Relaxed structures from a DFT study of CF3C(O)CHC(CF)O adsorbed on Al/Cu-terminated η2-CuAl(001) (axes b < c < a)

They can include metastable forms and reference structures, such as a clean host or a free molecule. Learned potentials proposed many of the starting structures, and made any amorphous part.

A slab (Al72C5Cu66F4HO2), relaxed in rev-vdW-DF2 with the first 96 atoms held:
150
Lattice="12.7364 0 0 -3.9308 11.6078 0 0 0 30" pbc="T T F"
Al 2.988 1.012 6
Al 9.356 1.012 6
Cu 0.957 2.48 6.026
Cu 7.325 2.48 6.026
Al 1.677 4.881 6
Al 8.045 4.881 6
Cu -0.354 6.35 6.026
Cu 6.015 6.35 6.026
Al 0.367 8.75 6
Al 6.735 8.75 6
Cu -1.664 10.219 6.026
Cu 4.704 10.219 6.026
Al 0.236 0.08 6.053
Al 6.604 0.08 6.053
Al -1.074 3.949 6.053
Al 5.294 3.949 6.053
Al -2.385 7.819 6.053
Al 3.984 7.819 6.053
Cu 3.058 3.192 7.314
Cu 9.426 3.192 7.314
Cu 1.748 7.061 7.314
Cu 8.116 7.061 7.314
Cu 0.438 10.931 7.314
Cu 6.806 10.931 7.314
Cu 5.284 1.789 7.399
Cu 11.652 1.789 7.399
Cu 3.973 5.659 7.399
Cu 10.341 5.659 7.399
Cu 2.663 9.528 7.399
Cu 9.031 9.528 7.399
Al 0.909 2.464 8.638
Al 7.277 2.464 8.638
Al -0.401 6.334 8.638
Al 5.967 6.334 8.638
Al -1.711 10.203 8.638
Al 4.657 10.203 8.638
Al 3.487 1.181 8.86
Al 9.855 1.181 8.86
Al 2.177 5.05 8.86
Al 8.545 5.05 8.86
Al 0.866 8.919 8.86
Al 7.235 8.919 8.86
Al 4.754 3.767 9.083
Al 11.123 3.767 9.083
Al 3.444 7.636 9.083
Al 9.812 7.636 9.083
Al 2.134 11.505 9.083
Al 8.502 11.505 9.083
Cu 1.69 0.572 10.321
Cu 8.059 0.572 10.321
Cu 0.38 4.442 10.321
Cu 6.748 4.442 10.321
Cu -0.93 8.311 10.321
Cu 5.438 8.311 10.321
Cu 2.605 3.039 10.406
Cu 8.974 3.039 10.406
Cu 1.295 6.908 10.406
Cu 7.663 6.908 10.406
Cu -0.015 10.777 10.406
Cu 6.353 10.777 10.406
Al 3.986 1.35 11.72
Al 10.354 1.35 11.72
Al 0.37 2.282 11.668
Al 6.738 2.282 11.668
Cu 4.707 3.75 11.694
Cu 11.075 3.75 11.694
Al 2.676 5.219 11.72
Al 9.044 5.219 11.72
Al -0.941 6.151 11.668
Al 5.427 6.151 11.668
Cu 3.397 7.62 11.694
Cu 9.765 7.62 11.694
Al 1.366 9.088 11.72
Al 7.734 9.088 11.72
Al -2.251 10.02 11.668
Al 4.117 10.02 11.668
Cu 2.086 11.489 11.694
Cu 8.455 11.489 11.694
Cu 1.75 0.593 12.982
Cu 8.119 0.593 12.982
Cu 0.44 4.462 12.982
Cu 6.808 4.462 12.982
Cu -0.87 8.331 12.982
Cu 5.498 8.331 12.982
Cu 2.666 3.059 13.067
Cu 9.034 3.059 13.067
Cu 1.355 6.928 13.067
Cu 7.723 6.928 13.067
Cu 0.045 10.798 13.067
Cu 6.413 10.798 13.067
Al 4.659 3.734 14.305
Al 11.028 3.734 14.305
Al 3.349 7.604 14.305
Al 9.717 7.604 14.305
Al 2.039 11.473 14.305
Al 8.407 11.473 14.305
Al 7.22 2.442 14.55
Al -0.462 6.316 14.543
Al 5.909 6.314 14.542
Al 4.598 10.184 14.542
Al 0.887 2.472 14.587
Al -1.721 10.19 14.599
Al 3.455 1.173 14.739
Al 2.128 5.058 14.743
Al 7.186 8.9 14.75
Al 9.804 1.161 14.755
Al 8.485 5.032 14.771
Al 0.835 8.868 14.75
Cu 1.253 0.439 16.042
Cu 9.18 9.608 16.045
Cu 5.439 1.844 16.086
Cu 11.82 1.81 16.056
Cu -0.069 4.277 16.125
Cu 4.134 5.712 16.075
Cu 10.496 5.704 16.072
Cu 2.817 9.589 16.072
Cu 7.59 0.406 16.18
Cu 6.278 4.279 16.184
Cu -1.4 8.156 16.156
Cu 4.98 8.165 16.162
Al 3.921 3.486 17.148
Al 2.677 7.387 17.148
Al 1.279 11.229 17.131
Cu 3.255 1.143 17.23
Al 10.429 3.504 17.193
Cu 2.005 5.007 17.23
Al 9.081 7.405 17.163
Cu 0.688 8.865 17.247
Cu 7.109 8.885 17.249
Cu 9.737 1.127 17.252
Al 7.728 2.603 17.31
Cu 8.408 4.994 17.288
Al -0.002 6.467 17.326
Al 6.414 6.491 17.302
Al 5.177 10.38 17.276
Al 7.963 11.302 17.491
Al 1.152 2.579 17.582
Al -1.441 10.253 17.552
O 8.65 11.582 19.084
O 0.508 2.77 19.223
C -1.844 10.883 19.373
C 0.996 0.034 19.75
F -0.768 10.96 20.243
C 0.8 2.339 20.45
C 1.069 1.06 20.796
F 1.799 4.388 21.099
C 0.849 3.474 21.45
F -0.335 4.144 21.489
H 1.42 0.821 21.798
F 1.128 3.061 22.703

A slab (Al72C5Cu66F4HO2), relaxed in rev-vdW-DF2 with the first 96 atoms held:
150
Lattice="12.7364 0 0 -3.9308 11.6078 0 0 0 30" pbc="T T F"
Al 2.988 1.012 6
Al 9.356 1.012 6
Cu 0.957 2.48 6.026
Cu 7.325 2.48 6.026
Al 1.677 4.881 6
Al 8.045 4.881 6
Cu -0.354 6.35 6.026
Cu 6.015 6.35 6.026
Al 0.367 8.75 6
Al 6.735 8.75 6
Cu -1.664 10.219 6.026
Cu 4.704 10.219 6.026
Al 0.236 0.08 6.053
Al 6.604 0.08 6.053
Al -1.074 3.949 6.053
Al 5.294 3.949 6.053
Al -2.385 7.819 6.053
Al 3.984 7.819 6.053
Cu 3.058 3.192 7.314
Cu 9.426 3.192 7.314
Cu 1.748 7.061 7.314
Cu 8.116 7.061 7.314
Cu 0.438 10.931 7.314
Cu 6.806 10.931 7.314
Cu 5.284 1.789 7.399
Cu 11.652 1.789 7.399
Cu 3.973 5.659 7.399
Cu 10.341 5.659 7.399
Cu 2.663 9.528 7.399
Cu 9.031 9.528 7.399
Al 0.909 2.464 8.638
Al 7.277 2.464 8.638
Al -0.401 6.334 8.638
Al 5.967 6.334 8.638
Al -1.711 10.203 8.638
Al 4.657 10.203 8.638
Al 3.487 1.181 8.86
Al 9.855 1.181 8.86
Al 2.177 5.05 8.86
Al 8.545 5.05 8.86
Al 0.866 8.919 8.86
Al 7.235 8.919 8.86
Al 4.754 3.767 9.083
Al 11.123 3.767 9.083
Al 3.444 7.636 9.083
Al 9.812 7.636 9.083
Al 2.134 11.505 9.083
Al 8.502 11.505 9.083
Cu 1.69 0.572 10.321
Cu 8.059 0.572 10.321
Cu 0.38 4.442 10.321
Cu 6.748 4.442 10.321
Cu -0.93 8.311 10.321
Cu 5.438 8.311 10.321
Cu 2.605 3.039 10.406
Cu 8.974 3.039 10.406
Cu 1.295 6.908 10.406
Cu 7.663 6.908 10.406
Cu -0.015 10.777 10.406
Cu 6.353 10.777 10.406
Al 3.986 1.35 11.72
Al 10.354 1.35 11.72
Al 0.37 2.282 11.668
Al 6.738 2.282 11.668
Cu 4.707 3.75 11.694
Cu 11.075 3.75 11.694
Al 2.676 5.219 11.72
Al 9.044 5.219 11.72
Al -0.941 6.151 11.668
Al 5.427 6.151 11.668
Cu 3.397 7.62 11.694
Cu 9.765 7.62 11.694
Al 1.366 9.088 11.72
Al 7.734 9.088 11.72
Al -2.251 10.02 11.668
Al 4.117 10.02 11.668
Cu 2.086 11.489 11.694
Cu 8.455 11.489 11.694
Cu 1.75 0.593 12.982
Cu 8.119 0.593 12.982
Cu 0.44 4.462 12.982
Cu 6.808 4.462 12.982
Cu -0.87 8.331 12.982
Cu 5.498 8.331 12.982
Cu 2.666 3.059 13.067
Cu 9.034 3.059 13.067
Cu 1.355 6.928 13.067
Cu 7.723 6.928 13.067
Cu 0.045 10.798 13.067
Cu 6.413 10.798 13.067
Al 4.659 3.734 14.305
Al 11.028 3.734 14.305
Al 3.349 7.604 14.305
Al 9.717 7.604 14.305
Al 2.039 11.473 14.305
Al 8.407 11.473 14.305
Al 0.842 2.395 14.53
Al 5.918 6.311 14.542
Al 7.217 2.439 14.551
Al -0.343 6.343 14.642
Al 4.593 10.194 14.553
Al -1.74 10.252 14.578
Al 2.171 4.986 14.743
Al 8.509 5.034 14.743
Al 3.424 1.204 14.777
Al 9.809 1.164 14.788
Al 0.855 8.91 14.752
Al 7.161 8.9 14.754
Cu -1.34 8.213 15.899
Cu -0.024 4.265 16
Cu 10.528 5.739 16.019
Cu 9.165 9.594 15.982
Cu 5.443 1.818 16.092
Cu 11.804 1.895 16.134
Cu 4.151 5.693 16.061
Cu 2.838 9.569 16.121
Cu 1.218 0.39 16.222
Cu 7.602 0.432 16.218
Cu 6.314 4.29 16.173
Cu 4.987 8.149 16.169
Al 2.644 7.322 17.139
Al 4.004 3.485 17.154
Cu 8.458 5.072 17.244
Cu 0.652 8.812 17.243
Al 1.306 11.184 17.172
Al 7.775 11.263 17.171
Cu 3.315 1.071 17.299
Cu 9.747 1.198 17.323
Al 1.341 2.614 17.298
Al 7.821 2.689 17.278
Cu 2.028 4.986 17.268
Al 6.462 6.505 17.288
Al 9.26 7.483 17.272
Cu 7.129 8.868 17.267
Al 5.13 10.369 17.307
Al 10.572 3.684 17.48
Al -1.454 10.241 17.551
Al -0.158 5.92 17.793
O -0.386 7.458 18.71
O -1.25 4.832 18.957
C -2.112 9.025 19.053
C -1.587 7.763 19.291
F 9.541 9.36 19.84
C 10.799 5.406 19.99
C -2.166 6.734 20.145
F 9.655 3.365 20.384
C 10.315 4.393 20.998
H 9.933 7.056 20.968
F 11.358 3.832 21.663
F 9.479 4.924 21.912

A slab (Al72C5Cu66F4HO2), relaxed in rev-vdW-DF2 with the first 96 atoms held:
150
Lattice="12.7364 0 0 -3.9308 11.6078 0 0 0 30" pbc="T T F"
Al 2.988 1.012 6
Al 9.356 1.012 6
Cu 0.957 2.48 6.026
Cu 7.325 2.48 6.026
Al 1.677 4.881 6
Al 8.045 4.881 6
Cu -0.354 6.35 6.026
Cu 6.015 6.35 6.026
Al 0.367 8.75 6
Al 6.735 8.75 6
Cu -1.664 10.219 6.026
Cu 4.704 10.219 6.026
Al 0.236 0.08 6.053
Al 6.604 0.08 6.053
Al -1.074 3.949 6.053
Al 5.294 3.949 6.053
Al -2.385 7.819 6.053
Al 3.984 7.819 6.053
Cu 3.058 3.192 7.314
Cu 9.426 3.192 7.314
Cu 1.748 7.061 7.314
Cu 8.116 7.061 7.314
Cu 0.438 10.931 7.314
Cu 6.806 10.931 7.314
Cu 5.284 1.789 7.399
Cu 11.652 1.789 7.399
Cu 3.973 5.659 7.399
Cu 10.341 5.659 7.399
Cu 2.663 9.528 7.399
Cu 9.031 9.528 7.399
Al 0.909 2.464 8.638
Al 7.277 2.464 8.638
Al -0.401 6.334 8.638
Al 5.967 6.334 8.638
Al -1.711 10.203 8.638
Al 4.657 10.203 8.638
Al 3.487 1.181 8.86
Al 9.855 1.181 8.86
Al 2.177 5.05 8.86
Al 8.545 5.05 8.86
Al 0.866 8.919 8.86
Al 7.235 8.919 8.86
Al 4.754 3.767 9.083
Al 11.123 3.767 9.083
Al 3.444 7.636 9.083
Al 9.812 7.636 9.083
Al 2.134 11.505 9.083
Al 8.502 11.505 9.083
Cu 1.69 0.572 10.321
Cu 8.059 0.572 10.321
Cu 0.38 4.442 10.321
Cu 6.748 4.442 10.321
Cu -0.93 8.311 10.321
Cu 5.438 8.311 10.321
Cu 2.605 3.039 10.406
Cu 8.974 3.039 10.406
Cu 1.295 6.908 10.406
Cu 7.663 6.908 10.406
Cu -0.015 10.777 10.406
Cu 6.353 10.777 10.406
Al 3.986 1.35 11.72
Al 10.354 1.35 11.72
Al 0.37 2.282 11.668
Al 6.738 2.282 11.668
Cu 4.707 3.75 11.694
Cu 11.075 3.75 11.694
Al 2.676 5.219 11.72
Al 9.044 5.219 11.72
Al -0.941 6.151 11.668
Al 5.427 6.151 11.668
Cu 3.397 7.62 11.694
Cu 9.765 7.62 11.694
Al 1.366 9.088 11.72
Al 7.734 9.088 11.72
Al -2.251 10.02 11.668
Al 4.117 10.02 11.668
Cu 2.086 11.489 11.694
Cu 8.455 11.489 11.694
Cu 1.75 0.593 12.982
Cu 8.119 0.593 12.982
Cu 0.44 4.462 12.982
Cu 6.808 4.462 12.982
Cu -0.87 8.331 12.982
Cu 5.498 8.331 12.982
Cu 2.666 3.059 13.067
Cu 9.034 3.059 13.067
Cu 1.355 6.928 13.067
Cu 7.723 6.928 13.067
Cu 0.045 10.798 13.067
Cu 6.413 10.798 13.067
Al 4.659 3.734 14.305
Al 11.028 3.734 14.305
Al 3.349 7.604 14.305
Al 9.717 7.604 14.305
Al 2.039 11.473 14.305
Al 8.407 11.473 14.305
Al 7.232 2.443 14.547
Al 0.845 2.472 14.523
Al -0.492 6.318 14.545
Al 5.916 6.311 14.545
Al 4.601 10.185 14.549
Al -1.7 10.176 14.62
Al 3.467 1.187 14.703
Al 9.826 1.169 14.708
Al 2.121 5.043 14.754
Al 8.501 5.037 14.789
Al 0.816 8.853 14.784
Al 7.191 8.904 14.751
Cu 1.273 0.448 15.973
Cu 11.816 1.845 16.032
Cu 5.455 1.855 16.071
Cu -0.067 4.285 16.128
Cu 10.527 5.646 16.145
Cu 4.135 5.716 16.069
Cu 2.806 9.58 16.074
Cu 9.19 9.617 16.077
Cu 7.566 0.397 16.169
Cu 6.312 4.28 16.178
Cu 4.974 8.148 16.164
Cu -1.425 8.181 16.232
Al 1.294 11.235 17.129
Cu 9.707 1.109 17.15
Cu 3.3 1.154 17.156
Al 3.979 3.511 17.153
Al 2.667 7.396 17.161
Al 9.086 7.378 17.165
Cu 7.099 8.863 17.241
Al 7.79 2.611 17.287
Cu 2.023 5.014 17.252
Cu 8.464 4.955 17.321
Al 0.015 6.481 17.305
Al 6.441 6.469 17.297
Cu 0.658 8.899 17.307
Al 5.145 10.357 17.274
Al 1.281 2.618 17.382
Al 7.857 11.3 17.367
Al 10.607 3.445 17.589
Al -1.46 10.342 17.652
O 12.389 0.127 18.97
O 11.328 3.044 19.226
C -1.941 11.581 19.192
C 0.79 0.694 19.348
C 0.786 2.089 19.771
C -0.218 3.059 19.762
F 3.053 0.471 19.941
F -0.54 5.43 19.992
H 1.705 2.402 20.271
C 0.06 4.343 20.561
F 1.374 4.634 20.696
F -0.461 4.228 21.807

A slab (Al72C5Cu66F4HO2), relaxed in rev-vdW-DF2 with the first 96 atoms held:
150
Lattice="12.7364 0 0 -3.9308 11.6078 0 0 0 30" pbc="T T F"
Al 2.988 1.012 6
Al 9.356 1.012 6
Cu 0.957 2.48 6.026
Cu 7.325 2.48 6.026
Al 1.677 4.881 6
Al 8.045 4.881 6
Cu -0.354 6.35 6.026
Cu 6.015 6.35 6.026
Al 0.367 8.75 6
Al 6.735 8.75 6
Cu -1.664 10.219 6.026
Cu 4.704 10.219 6.026
Al 0.236 0.08 6.053
Al 6.604 0.08 6.053
Al -1.074 3.949 6.053
Al 5.294 3.949 6.053
Al -2.385 7.819 6.053
Al 3.984 7.819 6.053
Cu 3.058 3.192 7.314
Cu 9.426 3.192 7.314
Cu 1.748 7.061 7.314
Cu 8.116 7.061 7.314
Cu 0.438 10.931 7.314
Cu 6.806 10.931 7.314
Cu 5.284 1.789 7.399
Cu 11.652 1.789 7.399
Cu 3.973 5.659 7.399
Cu 10.341 5.659 7.399
Cu 2.663 9.528 7.399
Cu 9.031 9.528 7.399
Al 0.909 2.464 8.638
Al 7.277 2.464 8.638
Al -0.401 6.334 8.638
Al 5.967 6.334 8.638
Al -1.711 10.203 8.638
Al 4.657 10.203 8.638
Al 3.487 1.181 8.86
Al 9.855 1.181 8.86
Al 2.177 5.05 8.86
Al 8.545 5.05 8.86
Al 0.866 8.919 8.86
Al 7.235 8.919 8.86
Al 4.754 3.767 9.083
Al 11.123 3.767 9.083
Al 3.444 7.636 9.083
Al 9.812 7.636 9.083
Al 2.134 11.505 9.083
Al 8.502 11.505 9.083
Cu 1.69 0.572 10.321
Cu 8.059 0.572 10.321
Cu 0.38 4.442 10.321
Cu 6.748 4.442 10.321
Cu -0.93 8.311 10.321
Cu 5.438 8.311 10.321
Cu 2.605 3.039 10.406
Cu 8.974 3.039 10.406
Cu 1.295 6.908 10.406
Cu 7.663 6.908 10.406
Cu -0.015 10.777 10.406
Cu 6.353 10.777 10.406
Al 3.986 1.35 11.72
Al 10.354 1.35 11.72
Al 0.37 2.282 11.668
Al 6.738 2.282 11.668
Cu 4.707 3.75 11.694
Cu 11.075 3.75 11.694
Al 2.676 5.219 11.72
Al 9.044 5.219 11.72
Al -0.941 6.151 11.668
Al 5.427 6.151 11.668
Cu 3.397 7.62 11.694
Cu 9.765 7.62 11.694
Al 1.366 9.088 11.72
Al 7.734 9.088 11.72
Al -2.251 10.02 11.668
Al 4.117 10.02 11.668
Cu 2.086 11.489 11.694
Cu 8.455 11.489 11.694
Cu 1.75 0.593 12.982
Cu 8.119 0.593 12.982
Cu 0.44 4.462 12.982
Cu 6.808 4.462 12.982
Cu -0.87 8.331 12.982
Cu 5.498 8.331 12.982
Cu 2.666 3.059 13.067
Cu 9.034 3.059 13.067
Cu 1.355 6.928 13.067
Cu 7.723 6.928 13.067
Cu 0.045 10.798 13.067
Cu 6.413 10.798 13.067
Al 4.659 3.734 14.305
Al 11.028 3.734 14.305
Al 3.349 7.604 14.305
Al 9.717 7.604 14.305
Al 2.039 11.473 14.305
Al 8.407 11.473 14.305
Al 7.223 2.442 14.531
Al 0.846 2.497 14.533
Al 5.911 6.303 14.546
Al -0.49 6.326 14.566
Al -1.667 10.165 14.637
Al 4.603 10.181 14.555
Al 3.494 1.197 14.675
Al 9.817 1.166 14.724
Al 7.165 8.896 14.74
Al 8.504 5.035 14.781
Al 2.119 5.064 14.756
Al 0.803 8.859 14.812
Cu 1.306 0.472 15.899
Cu 11.811 1.848 16.022
Cu 9.162 9.57 15.966
Cu 5.476 1.838 16.062
Cu 4.135 5.709 16.079
Cu 2.799 9.583 16.089
Cu 7.625 0.399 16.155
Cu -0.073 4.269 16.163
Cu 6.308 4.266 16.184
Cu 10.527 5.648 16.152
Cu 4.965 8.145 16.178
Cu -1.457 8.223 16.308
Cu 3.357 1.065 17.133
Al 3.961 3.471 17.129
Al 2.631 7.388 17.148
Cu 9.794 1.068 17.207
Al 7.857 2.601 17.248
Al 9.076 7.377 17.169
Cu 7.107 8.879 17.24
Al 1.375 11.258 17.195
Cu 2.016 4.988 17.255
Cu 8.451 4.961 17.298
Al -0.002 6.48 17.333
Al 6.435 6.47 17.3
Cu 0.607 8.948 17.344
Al 5.155 10.348 17.297
Al 7.994 11.297 17.325
Al 1.302 2.546 17.4
Al 10.612 3.474 17.622
Al -1.782 10.527 17.722
O 0.869 1.903 18.986
C -3.286 11.133 19.054
O 11.126 3.243 19.334
C 0.23 0.838 19.429
F 8.836 10.143 19.841
C 11.048 2.241 20.192
C 11.806 1.103 20.268
F 8.71 2.538 20.555
H 11.51 0.342 20.987
C 9.913 2.44 21.196
F 10.082 3.592 21.886
F 9.802 1.435 22.093
